Formula, Space group, Functional, Net moment [μB per atom], expt.
monoclinic silica, Pm, PBE, 0.00, -
rhombohedral bismuth indate, R-3, r2SCAN, 0.00, -
rhombohedral Ra2YPaO6, R-3, r2SCAN, 0.00, -
Ti2MoTe2, I4/mmm, r2SCAN+rVV10, 0.00, -
tetragonal YMnC, P42/nnm, r2SCAN, 0.00, -
cubic sodium nickel fluoride, Pm-3m, r2SCAN+U, 0.00, "NaNiF3 (phase not stated): saturation moment per atom 0.0118 μB (in a saturating field, 77 K, weak ferromagnetic moment of canted antiferromagnet)"
cubic CrPtSb, F-43m, PBE, 1.06, -
Mn2InAsTe, I4mm, r2SCAN+rVV10, 0.00, -
Cu2SnS4, R-3m, r2SCAN, 0.00, -
monoclinic Rb2MgSnS4, C2, r2SCAN+rVV10, 0.00, -
monoclinic rubidium tetrafluoroaurate, C2/m, r2SCAN, 0.00, -
Pa5U2N12, P-1, PBE, 0.05, -
rhombohedral RaBa2Ac2Sb2Se2S, R3m, r2SCAN+rVV10, 0.00, -
tetragonal SrOsSi, P4/nmm, r2SCAN+rVV10, 0.00, -
monoclinic Ca2BCN, Cm, r2SCAN+rVV10, 0.00, -
orthorhombic NaYbAu2, Cmcm, PBE, 0.00, -
NbF5, C2/m, r2SCAN, 0.00, -
tetragonal RbSc2F7, P4/mmm, HSE06, 0.00, -
triclinic AlSiO(OH)5, P1, r2SCAN+rVV10, 0.00, -
CuZn2GaSe4, P-42m, r2SCANh, 0.00, -
MnAlF5, Cmcm, r2SCAN+U+rVV10, 0.00, -
BaMgSiSe4, Ama2, r2SCAN+rVV10, 0.00, -
trigonal Cr2Ir3, P-3m1, r2SCAN, 0.00, -
tetragonal Mn3O4Br, P4/nmm, PBE, 0.50, -